{"compound": "HF-promoted aqueous hydrolysis of the Si–H bond in a SiH(SiH3)2-H cluster representing silicon", "system": "microsolvated by 3 extra waters, 1 mol/L etchant, direct reaction without forming an adduct, not the most favorable path found", "method": "ωB97M-V/SMD//B3LYP-D4", "remark": "this method missed its lab check", "largest free energy barrier at 25 °C measured from the reactants or any preceding minimum [kJ mol⁻¹]": 134.9}
{"compound": "aqueous wet-etch step in which water, with help from NH3, breaks the Si-F bond of the fluorinated SiO2 model cluster Si(OSiH3)3-F", "system": "3 extra explicit H2O, [etchant] = 1 M, associative pathway", "method": "PBE0-D3(BJ)/SMD//B3LYP-D4", "remark": "this method missed its lab check", "largest free energy barrier at 25 °C measured from the reactants or any preceding minimum [kJ mol⁻¹]": 51.9, "log10 of the Eyring rate constant per bond (s⁻¹) at 25 °C and 1 M etchant": 3.7}
{"compound": "attack of OH⁻, accompanied by N(CH3)4⁺, that cleaves the Si–O bond of Si(OH)F2-OSiH3 (a molecular model of SiO2) in water", "system": "3 extra explicit H2O, [preassociated etchant] = 1 M, associative mechanism", "method": "ωB97M-V/SMD//B3LYP-D4", "remark": "this method missed its lab check", "largest free energy barrier at 25 °C measured from the reactants or any preceding minimum [kJ mol⁻¹]": 59.1, "lg(k/s⁻¹) per bond from Eyring theory at 25 °C and c(preassociated etchant) = 1 mol/L": 2.4}
{"compound": "aqueous oxidation of the Ge-Ge bond of GeH(GeH3)(SiH3)-GeH3 (a cluster model of SiGe) by peracetic acid", "system": "one-step oxidation pathway at c_etchant = 1 M, model with 3 additional explicit H₂O", "method": "r2SCAN-D4/SMD//B3LYP-D4", "remark": "this method missed its lab check; B3LYP-D4 and ωB97M-V disagree, so the saddle may be misplaced; ωB97M-V's barriers for Ge and SiGe are far above those from measured etch rates", "largest free energy barrier at 25 °C measured from the reactants or any preceding minimum [kJ mol⁻¹]": 95.6, "log10 of the Eyring rate constant per bond (s⁻¹) at 25 °C and 1 M etchant": -4.0}
{"compound": "aqueous H2O2 oxidation of the Si-C bond in a Si(OSiH3)3-CH3 cluster representing low-k SiCOH", "system": "1 M etchant plus 3 more explicit water molecules, one-step oxidation channel, not the lowest channel identified", "method": "PBE0-D3(BJ)/SMD//B3LYP-D4", "remark": "this method missed its lab check", "largest free energy barrier at 25 °C measured from the reactants or any preceding minimum [kJ mol⁻¹]": 161.7}
{"compound": "the aqueous cleavage of the Si-O bond of SiF3-OB(OH)3⁻ (a cluster model of borosilicate glass) by F⁻", "system": "3 further explicit waters, etchant at 1 mol/L, an alternative to the lowest path found, associative path", "method": "LC-ωPBE-D3(BJ)/SMD//B3LYP-D4", "remark": "this method missed its lab check; continuum solvation is poor at so high a charge", "largest free energy barrier at 25 °C measured from the reactants or any preceding minimum [kJ mol⁻¹]": 51.3}
{"compound": "aqueous cleavage of the Sn-O bond of Sn(OH)3-OGa(OH)2(H2O) (a cluster model of an oxide of In, Ga, Zn or Sn, such as IGZO or ITO) by H3PO4", "system": "1 M etchant, 3 more waters treated explicitly, bond from the metal to the incoming group forms first", "method": "ωB97M-V/C-PCM//B3LYP-D4", "remark": "this method missed its lab check; rough, as its top isn't a saddle; the metal has fewer neighbors than in many solids, so may react far more easily than its film; the metal may hold too few waters; ωB97M-V's barriers on metals are below measured ones; forms with a further bridge, which can be much lower, were left out", "largest free energy barrier at 25 °C measured from the reactants or any preceding minimum [kJ mol⁻¹]": 92.0, "log10 of the Eyring rate constant per bond (s⁻¹) at 25 °C and 1 M etchant": -3.3}
{"compound": "the aqueous cleavage of the In-N bond of In(OH)F(H2O)-NHIn(OH)2(H2O) (a cluster model of InN) by water", "system": "3 further explicit waters, in pure water, hydrolysis", "method": "LC-ωPBE-D3(BJ)/SMD//B3LYP-D4", "remark": "this method missed its lab check; the metal has fewer neighbors than in many solids, so may react far more easily than its film; the metal may hold too few waters; ωB97M-V's barriers on metals are below measured ones; forms with a further bridge, which can be much lower, were left out", "largest free energy barrier at 25 °C measured from the reactants or any preceding minimum [kJ mol⁻¹]": 68.5, "log₁₀(k_TST/s⁻¹) per bond (pure H₂O, 25 °C)": 0.8}
{"compound": "the aqueous oxidation of the Ge-Sn bond of GeH3-SnH3 (a cluster model of GeSn) by HO2⁻", "system": "3 further explicit waters, etchant at 1 mol/L, one-step oxidation", "method": "ωB97M-V/C-PCM//B3LYP-D4", "remark": "this method missed its lab check", "largest free energy barrier at 25 °C measured from the reactants or any preceding minimum [kJ mol⁻¹]": 96.6, "log10 of the Eyring rate constant per bond (s⁻¹) at 25 °C and 1 M etchant": -4.1}
{"compound": "Ge–Ge scission by F⁻ in aqueous media (germanium modeled as the GeH2(OH)–GeH3 cluster)", "system": "3 extra explicit H2O, [etchant] = 1 M, associative pathway", "method": "r2SCAN-D4/SMD//B3LYP-D4", "remark": "this method missed its lab check; ωB97M-V's barriers for Ge and SiGe are far above those from measured etch rates", "largest free energy barrier at 25 °C measured from the reactants or any preceding minimum [kJ mol⁻¹]": 110.2, "log10 of the Eyring rate constant per bond (s⁻¹) at 25 °C and 1 M etchant": -6.5}
{"compound": "the aqueous cleavage of the Si-H bond of Si(OH)-H on an edge of a ten-atom cage cut from silicon and capped with H, as on a (100) face (a cluster model of silicon) by HF", "system": "3 further explicit waters, etchant at 1 mol/L, associative path", "method": "ωB97M-V/SMD//B3LYP-D4", "remark": "this method missed its lab check", "largest free energy barrier at 25 °C measured from the reactants or any preceding minimum [kJ mol⁻¹]": 65.5, "log10 of the Eyring rate constant per bond (s⁻¹) at 25 °C and 1 M etchant": 1.3, "Eyring log(k_2/M⁻¹ s⁻¹) per bond at 25 °C and infinite dilution": 1.3}
{"compound": "acid hydrolysis of the Si–C bond in the low-k organosilicate cluster model SiF3-CH3 by aqueous H3O⁺", "system": "4 additional explicit H₂O, etchant at 1 mol L⁻¹, alternative pathway (associative) rather than the lowest found", "method": "PBE0-D3(BJ)/SMD//B3LYP-D4", "remark": "this method missed its lab check; probably too high, as the hydronium must stay beside the bond", "largest free energy barrier at 25 °C measured from the reactants or any preceding minimum [kJ mol⁻¹]": 169.9}
{"compound": "rupture of the Si–N linkage of Si(NH2)3–NHSi(OH)3 (a molecular model of silicon nitride) by HF and H3O⁺ acting together in water", "system": "associative route in 1 M pre-associated etchant with 3 extra explicit solvent waters, an alternative to the lowest-lying route located", "method": "ωB97M-V/SMD//B3LYP-D4", "remark": "this method missed its lab check; ωB97M-V's Si-N barriers are far below those from measured etch rates", "largest free energy barrier at 25 °C measured from the reactants or any preceding minimum [kJ mol⁻¹]": 96.2}
{"compound": "Ge-H bond scission by HF in GeH(GeH3)2-H (a Ge model cluster) in water", "system": "direct reaction in 1 M etchant without forming an adduct, 6 extra explicit solvent waters", "method": "PBE0-D3(BJ)/SMD//B3LYP-D4", "remark": "this method missed its lab check; ωB97M-V's barriers for Ge and SiGe are far above those from measured etch rates", "largest free energy barrier at 25 °C measured from the reactants or any preceding minimum [kJ mol⁻¹]": 134.3, "log10 of the Eyring rate constant per bond (s⁻¹) at 25 °C and 1 M etchant": -10.7}
{"compound": "Si–N bond cleavage by aqueous H2F3⁻ in the silicon nitride cluster model SiF3-NHSiH3", "system": "3 extra explicit H2O, [etchant] = 1 M, associative pathway", "method": "ωB97M-V/SMD//B3LYP-D4", "remark": "this method missed its lab check; ωB97M-V's Si-N barriers are far below those from measured etch rates", "largest free energy barrier at 25 °C measured from the reactants or any preceding minimum [kJ mol⁻¹]": 38.1, "log10 of the Eyring rate constant per bond (s⁻¹) at 25 °C and 1 M etchant": 6.1}
{"compound": "rupture of the Si–N linkage of Si(NH2)2F–NH2 (a molecular model of silicon nitride) by HF and H3O⁺ acting together in water", "system": "3 extra explicit H2O, [preassociated etchant] = 1 M, associative mechanism", "method": "ωB97M-V/SMD//B3LYP-D4", "remark": "this method missed its lab check; a lower path may exist; ωB97M-V's Si-N barriers are far below those from measured etch rates", "largest free energy barrier at 25 °C measured from the reactants or any preceding minimum [kJ mol⁻¹]": 51.9, "lg(k/s⁻¹) per bond from Eyring theory at 25 °C and c(preassociated etchant) = 1 mol/L": 3.7}